DFT (PBEsol) predicts that a (112̄0)-oriented surface of CuPt-ordered In₂PAs (6.3 Å slab) has an electron affinity (EA) of 4.61 eV.